Calculated properties

Task: estimate the DFT (PBEsol) result for ordered Sn$_{0.125}$Ge$_{0.875}$ (P3m1).
Answer: volume 24 Å³ per atom